* (10-10) B12BaH12 surface in P31c, outermost layer H (out of BH2), subsurface a half-occupied layer of H, BH (out of BH2) and BH: DFT (r2SCAN) filled surface-state position with respect to the VB maximum 0.49 eV, unoccupied surface-state position below the conduction band edge 0.40 eV, direction-averaged surface stress (tensile positive) 0.1 N/m
* (100) B2 W0.5Mo0.5 surface, outermost layer a half-occupied layer of Mo, subsurface W: DFT (r2SCAN) direction-averaged surface stress (tensile positive) 5.1 N/m
* SeO2 in P42/mbc, neutral Se vacancy, Se-rich: r2SCAN+rVV10 E_f 4.4 eV
* Ba2SeS in R-3m, S vacancy: r2SCAN+rVV10 with HSE06 band edges (remark: further charges may be stable) (2+/+) level relative to the valence band maximum 1.53 eV, (2+/+) level's depth below the conduction band minimum 1.37 eV, (+/0) level relative to the valence band maximum 2.81 eV, (+/0) level's depth below the conduction band minimum 0.09 eV
* Gd0.375Y0.625VO3 in Pnma, random mixed crystal: hybrid DFT (HSE06) computed energy gap 2.4 eV
* wurtzite GaN, Mg-for-Ga substitution next to an As-for-N substitution (Mg_Ga–As_N): DFT (r2SCAN) (remark: As_N–Mg_Ga(+3) has rearranged away from the named sites; As_N–Mg_Ga can rearrange into a lower defect) metastable (3+/2+) level relative to the valence band maximum -0.34 eV
* HgInAsSe in R3m, V on In's site: r2SCAN+rVV10 with HSE06 band edges number of unpaired spins in charge state 0 2
* β-N4Si3, interstitial H next to an O-for-N substitution (H_i–O_N): hybrid DFT (HSE06) (remark: the host may rearrange around O_N–H_i(-4); some electrons of O_N–H_i(-4) may be the host's own; O_N–H_i(-4) may not be converged; the host may rearrange around O_N(-3); some electrons of O_N(-3) may be the host's own) pair binding energy for Fermi level at the conduction band minimum (> 0 is attractive) -0.63 eV
* Cu2MgSe3SiTe in Cm, Al-for-Mg substitution (Al_Mg), in the growth that favours it most: r2SCAN with HSE06 band edges E_f(q = +1, EF = E_VBM) -0.04 eV, E_f(q = 0, EF = E_VBM) 1.47 eV, E_f(q = -1, EF = E_VBM) 3.53 eV, E_f(q = -2, EF = E_VBM) 5.51 eV, E_f(q = -3, EF = E_VBM) 7.72 eV
* AuCuSe4 in P21/m, P-for-Se substitution (P_Se), site 2e at 0.57 0.25 0.63, in the growth that favours it most: r2SCAN with HSE06 band edges E_f(q = +1, EF = E_VBM) 1.09 eV, E_f(q = 0, EF = E_VBM) 1.19 eV, E_f(q = -1, EF = E_VBM) 1.33 eV
* R-Nb2O5 in C2/m, neutral O vacancy, site 4i at 0.15 0 0.51, O-rich: DFT (r2SCAN) E_f 4.3 eV
* 2H-CSi in P63mc, Al-for-C substitution (Al_C): r2SCAN with HSE06 band edges number of unpaired spins in charge state +3 0.00, number of unpaired spins in charge state +2 1, number of unpaired spins in charge state +1 2